Calculated properties

hexagonal P4Ru6Sc (space group P-6m2, no. 187) / DFT (r2SCAN) / plasma frequency: 3.06 eV / rms Fermi velocity: 3.50 ×10⁵ m/s / resistivity times mean free path: 20.2 ×10⁻¹⁶ Ω m² / lowest plasma frequency: 2.03 eV / highest plasma frequency: 4.45 eV / resistivity times mean free path along best axis: 9.71 ×10⁻¹⁶ Ω m²
orthorhombic Ge12La4Ni3 (space group Pmm2, no. 25) / DFT (r2SCAN) / plasma frequency: 3.50 eV / rms Fermi velocity: 5.80 ×10⁵ m/s / resistivity times mean free path: 25.5 ×10⁻¹⁶ Ω m² / lowest plasma frequency: 1.16 eV / highest plasma frequency: 4.53 eV / resistivity times mean free path along best axis: 15.0 ×10⁻¹⁶ Ω m²
tetragonal InPtY2 (space group P4/mmm, no. 123) / DFT (r2SCAN) / plasma frequency: 4.88 eV / rms Fermi velocity: 6.63 ×10⁵ m/s / resistivity times mean free path: 14.1 ×10⁻¹⁶ Ω m² / lowest plasma frequency: 4.70 eV / highest plasma frequency: 4.97 eV / resistivity times mean free path along best axis: 13.6 ×10⁻¹⁶ Ω m²
orthorhombic CoMo2Pt (space group Pmmm, no. 47) / DFT (r2SCAN) / plasma frequency: 4.73 eV / rms Fermi velocity: 5.23 ×10⁵ m/s / resistivity times mean free path: 12.9 ×10⁻¹⁶ Ω m² / lowest plasma frequency: 3.45 eV / highest plasma frequency: 6.01 eV / resistivity times mean free path along best axis: 8.83 ×10⁻¹⁶ Ω m²
Sr2Pd3Ag (space group P63/mmc) / DFT (r2SCAN) / plasma frequency: 3.00 eV / rms Fermi velocity: 4.53 ×10⁵ m/s / resistivity times mean free path: 26.4 ×10⁻¹⁶ Ω m²
rhombohedral AgCe3Cs4S8 (space group R-3m, no. 166) / r²SCAN+rVV10 / plasma frequency: 0.12 eV / rms Fermi velocity: 0.11 ×10⁵ m/s / resistivity times mean free path: 432 ×10⁻¹⁶ Ω m² / lowest plasma frequency: 0.04 eV / highest plasma frequency: 0.14 eV / resistivity times mean free path along best axis: 304 ×10⁻¹⁶ Ω m²
rhombohedral Cu3Pd4 (space group R-3m, no. 166) / DFT (r2SCAN) / plasma frequency: 4.66 eV / rms Fermi velocity: 3.95 ×10⁵ m/s / resistivity times mean free path: 11.7 ×10⁻¹⁶ Ω m² / lowest plasma frequency: 4.13 eV / highest plasma frequency: 5.57 eV / resistivity times mean free path along best axis: 9.46 ×10⁻¹⁶ Ω m²
tetragonal CuRh3Sr2Zn4 (space group P-4m2, no. 115) / DFT (r2SCAN) / plasma frequency: 3.86 eV / rms Fermi velocity: 5.75 ×10⁵ m/s / resistivity times mean free path: 19.6 ×10⁻¹⁶ Ω m² / lowest plasma frequency: 3.50 eV / highest plasma frequency: 4.03 eV / resistivity times mean free path along best axis: 18.7 ×10⁻¹⁶ Ω m²
tetragonal N4NbZr4 (space group I4/m, no. 87) / DFT (r2SCAN) / plasma frequency: 3.60 eV / rms Fermi velocity: 4.45 ×10⁵ m/s / resistivity times mean free path: 18.7 ×10⁻¹⁶ Ω m² / lowest plasma frequency: 2.74 eV / highest plasma frequency: 3.96 eV / resistivity times mean free path along best axis: 15.5 ×10⁻¹⁶ Ω m²
tetragonal Ir2NiRh9 (space group P4/mmm, no. 123) / DFT (r2SCAN) / plasma frequency: 5.84 eV / rms Fermi velocity: 4.02 ×10⁵ m/s / resistivity times mean free path: 6.42 ×10⁻¹⁶ Ω m² / lowest plasma frequency: 4.00 eV / highest plasma frequency: 6.57 eV / resistivity times mean free path along best axis: 5.27 ×10⁻¹⁶ Ω m²
NbV8W3 (space group P3m1) / DFT (r2SCAN) / plasma frequency: 3.26 eV / rms Fermi velocity: 3.23 ×10⁵ m/s / resistivity times mean free path: 15.9 ×10⁻¹⁶ Ω m² / lowest plasma frequency: 2.77 eV / highest plasma frequency: 3.47 eV / resistivity times mean free path along best axis: 14.6 ×10⁻¹⁶ Ω m²
tetragonal CuGaTa (space group I4/mmm, no. 139) / DFT (r2SCAN) / plasma frequency: 4.14 eV / rms Fermi velocity: 5.11 ×10⁵ m/s / resistivity times mean free path: 15.3 ×10⁻¹⁶ Ω m² / lowest plasma frequency: 4.10 eV / highest plasma frequency: 4.16 eV / resistivity times mean free path along best axis: 14.8 ×10⁻¹⁶ Ω m²